Computed values

At the r2SCAN level, N replacing C in boron carbide in Cm (Wyckoff 2a site, 4-fold coordinated by B, mean neighbour distance 1.56 Å) shows a minimum N–B interatomic distance in charge state -1 of 1.41 Å and a magnitude of the N displacement from its lattice site for defect charge -1 of 0.63 Å.